Simulation summary

Compound & Symmetry & Functional & Result \\
\hline
L21 Pd$_{2}$ZrIn & - & r2SCAN & current spin polarization P (majority minus minority) 0.00 %; minimum plasma frequency over all directions 4.42 eV; intraband plasma frequency maximised over crystal directions 4.42 eV; ρλ product 12.0 10⁻¹⁶ Ω m²; minimum ρλ over the transport axes 12.0 10⁻¹⁶ Ω m²; ρ × λ (worst-case axis) 12.0 10⁻¹⁶ Ω m² \\
Ba$_{2}$RhAu & P6$_{3}$/mmc, no. 194 & r²SCAN+rVV10 & current spin polarization P (majority minus minority) 0.00 %; √⟨v_F²⟩ 3.62 10⁵ m/s; minimum plasma frequency over all directions 1.68 eV; ρλ product 54.1 10⁻¹⁶ Ω m²; minimum ρλ over the transport axes 41.7 10⁻¹⁶ Ω m²; ρ × λ (worst-case axis) 63.7 10⁻¹⁶ Ω m² \\
Ag$_{2}$Zn$_{3}$ & C2/m, no. 12 & r²SCAN+rVV10 & current spin polarization P (majority minus minority) 0.00 %; √⟨v_F²⟩ 13.21 10⁵ m/s; minimum plasma frequency over all directions 7.65 eV; ρλ product 10.4 10⁻¹⁶ Ω m²; minimum ρλ over the transport axes 9.7 10⁻¹⁶ Ω m²; ρ × λ (worst-case axis) 11.3 10⁻¹⁶ Ω m² \\
Mg$_{2}$Zr$_{2}$Ti & I4/mmm, no. 139 & r2SCAN & current spin polarization P (majority minus minority) 0.00 %; minimum plasma frequency over all directions 2.68 eV; intraband plasma frequency maximised over crystal directions 3.73 eV; ρλ product 19.5 10⁻¹⁶ Ω m²; minimum ρλ over the transport axes 15.8 10⁻¹⁶ Ω m²; ρ × λ (worst-case axis) 36.5 10⁻¹⁶ Ω m² \\
ReRu$_{3}$ & P6$_{3}$/mmc, no. 194 & r2SCAN & current spin polarization P (majority minus minority) 0.00 %; minimum plasma frequency over all directions 5.11 eV; intraband plasma frequency maximised over crystal directions 5.91 eV; ρλ product 9.9 10⁻¹⁶ Ω m²; minimum ρλ over the transport axes 7.9 10⁻¹⁶ Ω m²; ρ × λ (worst-case axis) 11.4 10⁻¹⁶ Ω m² \\
CuZr$_{2}$S$_{4}$ & Fd$\bar{3}$m, no. 227 & r2SCAN & current spin polarization P (majority minus minority) 0.00 %; minimum plasma frequency over all directions 3.24 eV; intraband plasma frequency maximised over crystal directions 3.24 eV; ρλ product 21.9 10⁻¹⁶ Ω m²; minimum ρλ over the transport axes 21.9 10⁻¹⁶ Ω m²; ρ × λ (worst-case axis) 21.9 10⁻¹⁶ Ω m² \\
Li4Ba3Bi4 & Immm & r²SCAN+rVV10 & current spin polarization P (majority minus minority) 0.00 %; √⟨v_F²⟩ 3.80 10⁵ m/s; minimum plasma frequency over all directions 0.56 eV; ρλ product 112.8 10⁻¹⁶ Ω m²; minimum ρλ over the transport axes 61.2 10⁻¹⁶ Ω m²; ρ × λ (worst-case axis) 463.2 10⁻¹⁶ Ω m² \\
Mg$_{2}$Pd$_{2}$Ga & Immm, no. 71 & r2SCAN & current spin polarization P (majority minus minority) 0.00 %; minimum plasma frequency over all directions 4.82 eV; intraband plasma frequency maximised over crystal directions 8.50 eV; ρλ product 11.0 10⁻¹⁶ Ω m²; minimum ρλ over the transport axes 7.2 10⁻¹⁶ Ω m²; ρ × λ (worst-case axis) 19.4 10⁻¹⁶ Ω m² \\
NaSn$_{3}$Se$_{4}$ & Cmmm, no. 65 & r²SCAN+rVV10 & current spin polarization P (majority minus minority) 0.00 %; √⟨v_F²⟩ 4.05 10⁵ m/s; minimum plasma frequency over all directions 2.60 eV; ρλ product 28.5 10⁻¹⁶ Ω m²; minimum ρλ over the transport axes 24.8 10⁻¹⁶ Ω m²; ρ × λ (worst-case axis) 33.9 10⁻¹⁶ Ω m² \\
Zr$_{3}$Si$_{2}$ & P4/mbm, no. 127 & r2SCAN & current spin polarization P (majority minus minority) 0.00 %; minimum plasma frequency over all directions 3.38 eV; intraband plasma frequency maximised over crystal directions 3.85 eV; ρλ product 13.9 10⁻¹⁶ Ω m²; minimum ρλ over the transport axes 11.7 10⁻¹⁶ Ω m²; ρ × λ (worst-case axis) 15.4 10⁻¹⁶ Ω m² \\
TaWB2 & Amm2 & r2SCAN & current spin polarization P (majority minus minority) 0.00 %; minimum plasma frequency over all directions 5.58 eV; intraband plasma frequency maximised over crystal directions 6.85 eV; ρλ product 9.3 10⁻¹⁶ Ω m²; minimum ρλ over the transport axes 8.2 10⁻¹⁶ Ω m²; ρ × λ (worst-case axis) 12.3 10⁻¹⁶ Ω m² \\
Y$_{4}$MgCu & F$\bar{4}$3m, no. 216 & r2SCAN & current spin polarization P (majority minus minority) 10 %; minimum plasma frequency over all directions 1.13 eV; intraband plasma frequency maximised over crystal directions 1.13 eV; ρλ product 47.8 10⁻¹⁶ Ω m²; minimum ρλ over the transport axes 47.8 10⁻¹⁶ Ω m²; ρ × λ (worst-case axis) 47.8 10⁻¹⁶ Ω m² \\